First-principles data

DFT-PBE gives TaRu in P4/mmm (+1.2% uniaxial strain along [100]) a calculated band-gap energy of 0.00 eV.